Simulation summary

Q: What does GGA-PBEsol give for a (100)-oriented surface of MoGeSi [P4/nmm] (5.1 Å film)?
A: The D(E) averaged from about 0.2 eV below to about 0.2 eV above E_F is 0.751 states/eV per atom.

Q: What does GGA-PBEsol give for a (001)-oriented surface of Sr₂Bi₃ [Pnna] (6.6 Å film)?
A: The D(E) averaged from about 0.2 eV below to about 0.2 eV above E_F is 0.548 states/eV per atom.

Task: estimate the HSE06 hybrid DFT result for the (11-20) surface of Ti4AuC2Sb [P-6m2] (4.7 Å film).
Answer: D(E) averaged from about 0.2 eV below to about 0.2 eV above E_F 0.472 states/eV per atom

Q: What does GGA-PBEsol give for a (101̄0)-oriented surface of Sc₂PdGa₃ [P6₃/mmc] (9.1 Å film)?
A: The D(E) averaged from about 0.2 eV below to about 0.2 eV above E_F is 0.819 states/eV per atom.

Task: estimate the r2SCAN meta-GGA result for a (311)-oriented surface of L12 Fe₃Ga (6.5 Å film).
Answer: D(E) averaged from about 0.2 eV below to about 0.2 eV above E_F 0.656 states/eV per atom, DOS spin polarization near E_F -43.42 % and largest atomic spin magnetic moment 3.006 Bohr magnetons

Task: estimate the r2SCAN meta-GGA result for Ti₃W [Cmcm].
Answer: D(E) averaged from about 0.2 eV below to about 0.2 eV above E_F 1.417 states/eV per atom

Task: estimate the HSE06 hybrid DFT result for a (100)-oriented surface of Sc₅As₄S [I4/m] (8.5 Å film).
Answer: D(E) averaged from about 0.2 eV below to about 0.2 eV above E_F 0.236 states/eV per atom

Q: What does r2SCAN+SOC give for a (112̄0)-oriented surface of L11 AuCu (12.7 Å film)?
A: The D(E) averaged from about 0.2 eV below to about 0.2 eV above E_F is 0.318 states/eV per atom.

Q: What does DFT-LDA give for a (010)-oriented surface of MnAl₂ [Fddd] (3.9 Å film)?
A: The D(E) averaged from about 0.2 eV below to about 0.2 eV above E_F is 1.034 states/eV per atom, the DOS spin polarization near E_F is -48.61 % and the largest atomic spin magnetic moment is 2.525 Bohr magnetons.

Task: estimate the GGA-PBEsol result for a (100)-oriented surface of BaVNiAs₂ [I4̄m2] (7.9 Å film).
Answer: D(E) averaged from about 0.2 eV below to about 0.2 eV above E_F 0.503 states/eV per atom, DOS spin polarization near E_F 70.74 % and largest atomic spin magnetic moment 1.561 Bohr magnetons

Task: estimate the GGA-PBEsol result for a (110)-oriented surface of SrSn₄ [Cmcm] (13.7 Å film).
Answer: D(E) averaged from about 0.2 eV below to about 0.2 eV above E_F 0.478 states/eV per atom

Q: What does HSE12s give for a (100)-oriented surface of Sn₅Se₅S [C2/m] (6.1 Å film)?
A: The D(E) averaged from about 0.2 eV below to about 0.2 eV above E_F is 0.276 states/eV per atom.

Q: What does GGA-PBEsol give for La₂Ni₂Ga [P4/mbm]?
A: The D(E) averaged from about 0.2 eV below to about 0.2 eV above E_F is 0.680 states/eV per atom, the elastic stiffness coefficient c11 is 74.59 GPa, the elastic stiffness coefficient c12 is 77.43 GPa, the elastic stiffness coefficient c13 is 66.28 GPa, the elastic stiffness coefficient c33 is 114.0 GPa and the elastic stiffness coefficient c44 is 41.04 GPa.

Task: estimate the r2SCAN meta-GGA result for a (100)-oriented surface of Pt₂Ni [I4/mmm] (4.1 Å film).
Answer: D(E) averaged from about 0.2 eV below to about 0.2 eV above E_F 0.992 states/eV per atom, DOS spin polarization near E_F -55.99 % and largest atomic spin magnetic moment 1.201 Bohr magnetons

Task: estimate the WC result for MgSc₄PtCu₂ [R3̄m].
Answer: D(E) averaged from about 0.2 eV below to about 0.2 eV above E_F 0.796 states/eV per atom

Task: estimate the DFT-LDA result for the (110) surface of Sc4RhPd3 [P4/mmm] (9.1 Å film).
Answer: D(E) averaged from about 0.2 eV below to about 0.2 eV above E_F 0.627 states/eV per atom